Calculated properties

At the PBEsol level, a neutral Ir vacancy defect (site 3 of 4) in Nb₂CrIr₉ (P4/mmm) (48-atom cell, from the pure elements) shows a ΔEf of 3.02 eV. According to r²SCAN+SOC, a neutral Cu vacancy in Pt2CuIn (I4/mmm) (32-atom cell, from the pure elements) has a ΔEf of 0.68 eV. At the PET-MAD-S 1.6 (machine-learned potential) level, a neutral P vacancy defect (site 1 of 4) in Ga₄Al₃P₄As₃ (Imm2) (28-atom cell, from the pure elements) shows a ΔEf of 4.23 eV. According to SevenNet-l3i5 (machine-learned potential), a neutral vanadium vacancy defect (next to 8 V) in V₇Ru (Im3̄m) (32-atom cell, Ru-rich) has a ΔEf of 1.99 eV. At the HSE06 level, a neutral Ba self-interstitial in Ba₃Pt₇Pd₂ (C2/m) (36-atom cell, from the pure elements) (remark: doubtful: it includes the strain energy of another functional's geometry) shows a ΔEf of 3.12 eV. According to PBEsol, a neutral Al vacancy defect (site 1 of 4) in ScAl₂N₃ (P3m1) (48-atom cell, from the pure elements) has a ΔEf of 9.09 eV. At the PET-OMat-S (machine-learned potential) level, a neutral Ag vacancy defect in AgAl₇ (P4/mmm) (32-atom cell, Al-rich) shows a ΔEf of 0.59 eV. According to LDA, a neutral Al self-interstitial in Ga₂AlAs₃ (Cc) (48-atom cell, from the pure elements) (remark: doubtful: it includes the strain energy of another functional's geometry) has a ΔEf of 2.30 eV. At the HSE06 level, a neutral La vacancy defect in LaYCN₂O₂ (P3m1) (28-atom cell, from the pure elements) (remark: doubtful: it includes the strain energy of another functional's geometry) shows a ΔEf of 13.07 eV. According to LAK, neutral O in an interstitial position in ScHf₆N₈ (Fm3̄m) (30-atom cell, from the pure elements) (remark: doubtful: it includes the strain energy of another functional's geometry) has a ΔEf of 1.01 eV. At the PBEsol level, a neutral Pd-on-Cu antisite in RbPdCuF₅ (Imma) (32-atom cell, from the pure elements) shows a ΔEf of 1.38 eV. At the HSE06 level, neutral Li in an interstitial position in ScInN₂ (C2/c) (32-atom cell, from the pure elements) (remark: doubtful: it includes the strain energy of another functional's geometry) shows a ΔEf of 3.51 eV. At the PBEsol level, a neutral S vacancy defect (site 2 of 4) in Rb₂AgPS₄ (P1̄) (32-atom cell, from the pure elements) shows a ΔEf of 1.56 eV. At the PBEsol level, a neutral Ge vacancy defect (next to 2 Au and 1 Ge) in Ba₃Au₂Ge₄ (C2/m) (27-atom cell, from the pure elements) shows a ΔEf of 1.73 eV. According to OFR2, a neutral As vacancy (site 4 of 6) in In4Al3PAs6 (R3m) (42-atom cell, from the pure elements) (remark: doubtful: it includes the strain energy of another functional's geometry) has a ΔEf of 2.40 eV. According to r²SCAN+D4, a neutral Ba vacancy defect in BaCuBiAs (P4/nmm) (32-atom cell, from the pure elements) has a ΔEf of 4.17 eV. At the r²SCAN+SOC level, a neutral Y vacancy defect (11-fold site) in Y₆RuSb₂ (P6̄2m) (27-atom cell, from the pure elements) (remark: doubtful: it includes the strain energy of another functional's geometry) shows a ΔEf of 1.73 eV. At the PBEsol level, a neutral Hf vacancy defect (site 1 of 3) in YHf₅N₆ (C2/m) (36-atom cell, from the pure elements) (remark: doubtful) shows a ΔEf of 2.55 eV. According to PET-OMat-S (machine-learned potential), a neutral Al vacancy defect (next to 6 Al and 6 Ga) in Ga₂Al₃ (R3̄m) (65-atom cell, Al-rich) has a ΔEf of 0.27 eV. According to r2SCAN, a neutral Al-on-In antisite (site 1 of 3) in In3GaAl2As6 (Cm) (36-atom cell, from the pure elements) has a ΔEf of -0.52 eV. At the LDA level, a neutral Ag vacancy (site 1 of 4) in MgAg8Sn2 (P-1) (33-atom cell, from the pure elements) (remark: doubtful: it includes the strain energy of another functional's geometry) shows a ΔEf of 0.78 eV. According to PET-OMat-S (machine-learned potential), a neutral Nb vacancy defect (site 1 of 2) in Hf₂TaNb₃C₆ (P3̄m1) (36-atom cell, from the pure elements) has a ΔEf of 5.26 eV. According to PET-OMAD-S (machine-learned potential), a neutral Sn vacancy defect in Pb₂Sn₂S₃Te (P1̄) (32-atom cell, from the pure elements) has a ΔEf of 0.83 eV. At the SevenNet-l3i5 (machine-learned potential) level, a neutral Al-on-Ti antisite (14-fold site) in Ti₆Al₂P (P6̄2m) (54-atom cell, from the pure elements) shows a ΔEf of 0.36 eV. According to PBEsol, a neutral Se-on-Ni antisite in Ni₂TlSe₂ (I4/mmm) (25-atom cell, from the pure elements) has a ΔEf of 1.39 eV. At the PET-OMat-S (machine-learned potential) level, a neutral Y-on-Pd antisite (next to 8 Au and 4 Pd) in YPd₃Au₄ (C2/m) (32-atom cell, from the pure elements) shows a ΔEf of -2.28 eV. According to AM05, a neutral Al-on-Ag antisite (site 1 of 3) in Ba₂Ag₄Ga₃Al (C222) (30-atom cell, from the pure elements) (remark: doubtful: it includes the strain energy of another functional's geometry) has a ΔEf of -0.38 eV. At the MACE-MPA-0 (machine-learned potential) level, a neutral Se vacancy (site 1 of 2) in InBiSe2 (R3m) (28-atom cell, from the pure elements) shows a ΔEf of 1.73 eV. According to SG4, a neutral As vacancy defect (site 3 of 8) in In₃Ga₅As₈ (R3m) (48-atom cell, from the pure elements) (remark: doubtful: it includes the strain energy of another functional's geometry) has a ΔEf of 3.00 eV. At the r2SCAN level, a neutral Hf-on-Mg antisite in MgHf₂O₅ (Cmc2₁) (32-atom cell, from the pure elements) shows a ΔEf of 2.16 eV. According to MS1, neutral Li in an interstitial position in Ra₂ZnTeO₆ (Fm3̄m) (30-atom cell, from the pure elements) (remark: doubtful: it includes the strain energy of another functional's geometry) has a ΔEf of 0.26 eV. At the HSE06 level, a neutral Ti vacancy defect (site 1 of 2) in ZrTi₃Pd₁₂ (P4/mmm) (32-atom cell, from the pure elements) (remark: doubtful: it includes the strain energy of another functional's geometry) shows a ΔEf of 2.82 eV.